Simulation summary

the learned potential PET-MAD (on structures that it relaxed and DFT didn't) predicts that Li3TcO5 (space group Cc) (ion: Li, by: vacancy) has an Em for Li vacancy migration (ML potential) of 0.57 eV and a 3D percolation barrier for lithium vacancy hopping, computed with a machine-learning force field (MLFF) of 0.64 eV.
PBE gives calcium rhodium silicide (CaRh2Si2) (space group #139) a V/N of 16.9 Å3/atom.
PBE, from the Fermi surface predicts that lanthanum rhodium iodide (La2RhI2) (space group #166) has an average plasma frequency of 2.03 eV.
r2SCAN predicts that V6PdHg (space group Pm-3) has a V/N of 14.6 Å3/atom.
r2SCAN predicts that Ag2 B1 Cs1 S3 (space group #59) has a V/N of 24.6 Å3/atom.
r2SCAN+rVV10 predicts that Ag1 Cl6 Cs1 Si1 (space group #4) has a net spin moment of 0.00 Bohr magnetons per atom.
r2SCAN gives Ba2Sr2Fe4O11 (space group P4/mmm) a net spin moment of 0.00 Bohr magnetons per atom.
PBEsol predicts that Ca2Pd4GaGe (space group Pmn21) has a V/N of 18.0 Å3/atom.